According to PBE+D3, a sheet of Sb2SSeI2 (biaxially strained in plane by -3%) (remark: doubtful) has an orientationally averaged effective hole mass (harmonic average) of 1.373 m_0. According to LDA (VWN), Mg4GaSb (R-3m) has a calculated bandgap of 0.00 eV. According to PBEsol+D3(BJ), TeBr2 (P42/mnm) (at 1 GPa) has an orientationally averaged effective hole mass (harmonic average) of 0.542 m_0. At the WC level, a sheet of Ge2SSe (biaxially strained in plane by +4%) (remark: without LO-TO splitting) shows a maximum zone-center phonon frequency (no LO-TO splitting) of 318 1/cm.